Simulation summary

DFT-LDA gives β-NiC$_2$O$_4$ a highest spin magnetic moment among all atomic sites of 1.508 Bohr magnetons.
PET-OMat-S (machine-learned potential) gives Ni$_4$Zr$_3$Ge$_2$Si$_2$ [No. 71] a softest optical mode frequency at q = 0 (negative if unstable) of 96.47 cm⁻¹.
rSCAN gives As$_4$GeS$_8$ [No. 216] (at 4.5 GPa) a volume of 20.8 Å³/atom.
r2SCAN meta-GGA gives WTa$_{11}$ [No. 65] (+1.5% biaxial strain in the (001) plane) an a-axis length of 4.729 Å, a cell length b of 14.19 Å, a unit cell dimension c of 6.483 Å, a volumetric mass density of 16.59 g/cm3, an average nearest-neighbor distance of 2.841 Å and a smallest first-neighbour distance of tungsten of 2.817 Å.
HSE06 hybrid DFT predicts that Ga2Al4P5As [P3m1] (-1.5% biaxial strain in the (0001) plane) has a strain along the (0001) plane normal of 0.746 %.
DFT-LDA gives RbBrI$_6$ [No. 166] a volume of 41.8 Å³/atom.
DFT-LDA gives Ni$_5$PtFeMn [No. 38] (on the lattice of MnFeCoNi5) a calculated E$_g$ of 0.00 eV.
MACE-MPA-0 (machine-learned potential) gives Rh$_6$Hf$_7$ [No. 166] an E$_{form}$ of -0.71 eV per atom.